According to r²SCAN, Ba3GaSn3 [C2/m] has a zz component of the Ga electric-field-gradient tensor in its principal axis system of -1.65 ×10²¹ V/m², an electric field gradient asymmetry η at the gallium nucleus of 0.01, a magnitude of the Ga quadrupole coupling constant of 6.81 MHz and a highest Ga NQR frequency of 3.40 MHz.
At the r2SCAN+rVV10 level, Sr$_{3}$TeS$_{2}$ [P-3m1] shows a zz component of the Te electric-field-gradient tensor in its principal axis system of 7.87 ×10²¹ V/m², an electric field gradient asymmetry η at the tellurium nucleus of 0.00, a zz component of the S electric-field-gradient tensor in its principal axis system of -0.87 ×10²¹ V/m², an electric field gradient asymmetry η at the sulfur nucleus of 0.00, a magnitude of the S quadrupole coupling constant of 1.46 MHz and a highest S NQR frequency of 0.728 MHz.